r2SCAN+rVV10 gives (Sr, Nb) co-doped monoclinic Hf0.5Zr0.5O2 (P21/c) with 6.25% Sr and 12.5% Nb on the cation sites (stress-free, one quasi-random Hf13Zr13Nb4Sr2O64 cell) a Born effective charge Z* of Nb (average) of 6.08 e, a Born effective charge Z* of Hf (average) of 5.24 e, a Born effective charge Z* of Zr (average) of 5.32 e, a Born effective charge Z* of Sr (average) of 2.64 e and a Born effective charge Z* of O (average) of -2.61 e.